Calculated properties

Within DFT (r2SCAN), W GB diffusion in fcc Rh (along the Σ3(111)[1-10] STGB) (remark: this method missed its lab check) is found to have a total activation energy for diffusion along [1-10] of 3.70 eV, a total activation energy for diffusion along [11-2] of 3.70 eV, an activation energy in the easiest direction minus the bulk value of -0.47 eV and an effective boundary activation energy with segregation, Q<sub>gb</sub> + E<sub>seg</sub>, minus the bulk activation energy (lowest-Q direction) of -0.53 eV.

Within DFT (r2SCAN), a Zn atom (bonded to 4 O at 1.94 to 2.05 Å) in amorphous gallium-zinc oxide (1:1 Ga:Zn) (pristine, quenched model 8) (remark: such values missed their lab check; a learned potential made the glass) is found to have a ⁶⁷Zn quadrupole coupling constant (C_Q) of 19.0 MHz and an asymmetry η<sub>Q</sub> of the quadrupole coupling tensor of 0.87.

Within HISS, an interstitial O2 molecule in amorphous In-Ga-Zn oxide (In:Ga:Zn = 4:1:1) (remark: a learned potential made the glass; not checked against measurements; it may sooner change its charge at most sites; a lower hop is often missed; one hop doesn't show how mobile it is; the sites that gave a value needn't be typical) is found to have a standard deviation of the lowest single-hop O<sub>2</sub> migration barrier over void-adjacent sites in charge state 0 of 0.81 eV.

a single In adatom on hydroxylated monoclinic HfO2(-111), with 2.3 terminal OH and 2.3 bridging OH per nm² (unreacted adsorbed state) was studied in DFT-PBEsol (remark: the same calculation in r2SCAN+rVV10 missed its lab check), where its single-atom adsorption strength relative to the gas-phase atom (higher = more strongly bound) equals 1.41 eV.

Within transition-state theory with Eckart tunneling on ωB97M-V//ωB97X-D3(BJ), the gas-phase abstraction Rh(EtCp)(cod) + H → Rh(cyclo[C(CH2CH2)CHCHCHCH])(cod) + H2 (cod: 1,5-cyclooctadiene) (remark: not checked against measurements) is found to have a common logarithm of the limiting high-pressure reaction probability per collision at 100 °C of -7.3, a common logarithm of the limiting high-pressure reaction probability per collision at 200 °C of -6.4, a common logarithm of the limiting high-pressure reaction probability per collision at 300 °C of -5.7 and a common logarithm of the limiting high-pressure reaction probability per collision at 400 °C of -5.2.

Within r2SCAN+rVV10//rev-vdW-DF2, Br loss from SiBrI<sub>3</sub>* to give SiI<sub>3</sub>* and Br* on the Si-terminated (10-11) facet of hexagonal-phase MoSi<sub>2</sub> (remark: the same calculation in rev-vdW-DF2 missed its lab check) is found to have a transition-state energy relative to the adsorbed reactant of 0.77 eV and an E<sub>a</sub>,app (from the gas-phase reactant) of 0.04 eV.

Within DFT-PBEsol, the band of the O-H stretch of hydrogen-bonded OH bonded to two Zr (the higher in wavenumber of 2 such; 2 modes per cell) at the reacting site after the step O-H* + SiMe3(NMe2) → O-SiMe3* + HNMe2 on hydroxylated monoclinic ZrO2(001), with 7.5 bridging OH per nm² (1.1 nm² cell) (remark: not checked against measurements; the product may have lower forms; rough, from few k-points) is found to have an in-plane infrared intensity I<sub>x</sub> + I<sub>y</sub> per cell of 2500 km/mol.

Within LAK with a full core hole on r2SCAN geometries, an O atom (neighbours Ga at 1.81 Å (which has 4 O), In at 2.09 Å (6 O), In at 2.13 Å (5 O)) in amorphous indium-gallium oxide (3:1 In:Ga) (quenched, defect-free, sample ID 6, 1 eV broadening applied, energy calibrant: measured ZnO peak) (remark: such values missed their lab check; a learned potential made the glass) is found to have a photon energy at which the O K-edge absorption cross section first reaches 0.25 Mb of 532.21 eV, a normalized first moment of the O K-edge XAS spectrum over 528–548 eV of 538.80 eV, a position of the 1st of 5 absorption peaks at the O K edge of 533.8 eV, an O K-edge NEXAFS peak energy (2nd peak out of 5) of 535.9 eV, an energy of the 3rd of 5 peaks in the O K-edge XAS spectrum of 539.4 eV and a 4th peak energy in O K-XANES (of 5 peaks) of 542.0 eV.